First-principles data

We ran DFT (r2SCAN) on monoclinic Cs3SnF5 in Pm, no. 6 (metal: Ca) and found that its lower limit of the electrochemical stability window vs. Ca is 2.58 V and its theoretical Ca capacity of the first reduction plateau is 88 mAh/g.
When monoclinic calcium tetrahydroborate in C2, no. 5 (metal: Ca) is calculated with DFT (r2SCAN), the lower limit of the electrochemical stability window vs. Ca is 0.72 V, the theoretical Ca capacity of the first reduction plateau is 1665 mAh/g, the oxidative stability limit versus calcium is 1.77 V and the theoretical Ca capacity of the first oxidation plateau is 640 mAh/g.